DFT results

Compound; System; Theory; Remark; Out-of-plane polar cation-anion offset in cation plane 2 [Å]; Out-of-plane polar cation-anion offset in cation plane 3 [Å]; Out-of-plane polar cation-anion offset in cation plane 4 [Å]; Out-of-plane polar cation-anion offset in cation plane 5 [Å]; Out-of-plane polar cation-anion offset in cation plane 6 [Å]; Out-of-plane polar cation-anion offset in cation plane 7 [Å]
shorted FeCAP made of (001)-oriented Pca21 Hf0.5Zr0.5O2 and Mo(110) electrodes; 8 cation planes thick, ordered alloy, bcc Mo strained to fit the film, abrupt single-domain model, polarization counted from cubic fluorite, with Mo in place of all the outermost cations and 1 O added for each outermost cation at its top interface, polarized toward the top interface, planes counted from the interface that the polarization points away from; r2SCAN+rVV10; not checked against measurements; 0.30; 0.31; 0.32; 0.32; 0.33; 0.35